Ir (fcc) sigma-7 (321)[-111] symmetric tilt grain boundary with Mo solute, one impurity atom per 0.83 nm² by DFT-r2SCAN (remark: not checked against measurements) => free surface segregation energy E_seg (bulk Ir substitutional reference, most stable site on either fracture surface, exothermic negative) -0.25 eV